DFT results

Task: estimate the PET-OMat-S (machine-learned potential) result for Ti3Ta2Ru4Co (P4mm) (remark: without LO-TO splitting).
Answer: highest phonon wavenumber at q = 0 (without LO–TO splitting) 323 cm^-1

Q: What does PBEsol give for La2NiTiO6 (R-3, rhombohedral) (remark: not the ground state; without LO-TO splitting)?
A: The highest phonon wavenumber at q = 0 (without LO–TO splitting) is 706 cm^-1.

Task: estimate the PET-OMat-S (machine-learned potential) result for Ti4Mo3 (C2/m, monoclinic) (remark: without LO-TO splitting).
Answer: highest phonon wavenumber at q = 0 (without LO–TO splitting) 256 cm^-1

Task: estimate the PET-MAD-S 1.6 (machine-learned potential) result for Sn4PSe3 (I4/mmm, tetragonal) (remark: without LO-TO splitting).
Answer: highest phonon wavenumber at q = 0 (without LO–TO splitting) 209 cm^-1

Task: estimate the PBEsol result for LaBiO4 (C2/c, monoclinic) (remark: without LO-TO splitting).
Answer: highest phonon wavenumber at q = 0 (without LO–TO splitting) 605 cm^-1

Q: What does PBEsol give for Fe2Co2Ni (R3m, rhombohedral) (remark: without LO-TO splitting)?
A: The highest phonon wavenumber at q = 0 (without LO–TO splitting) is 310 cm^-1.

Task: estimate the PET-OMat-S (machine-learned potential) result for Fe7Co2 (P-3m1, trigonal) (remark: without LO-TO splitting).
Answer: highest phonon wavenumber at q = 0 (without LO–TO splitting) 280 cm^-1

Q: What does PBEsol give for Au3Ag2Sn2 (C2/m) (remark: without LO-TO splitting)?
A: The highest phonon wavenumber at q = 0 (without LO–TO splitting) is 153 cm^-1.

Task: estimate the PBEsol result for Pt2GeBi (Pbcm, orthorhombic) (remark: without LO-TO splitting).
Answer: highest phonon wavenumber at q = 0 (without LO–TO splitting) 228 cm^-1

Task: estimate the PBEsol result for Mn2Co3Al (Cmmm, orthorhombic) (remark: without LO-TO splitting).
Answer: highest phonon wavenumber at q = 0 (without LO–TO splitting) 383 cm^-1

Q: What does MACE-MPA-0 (machine-learned potential) give for Ca2ZnGa6 (C2/m, monoclinic) (remark: without LO-TO splitting)?
A: The highest phonon wavenumber at q = 0 (without LO–TO splitting) is 196 cm^-1.

Q: What does PBEsol give for HfPtNiIn (F-43m, cubic) (remark: without LO-TO splitting)?
A: The highest phonon wavenumber at q = 0 (without LO–TO splitting) is 162 cm^-1.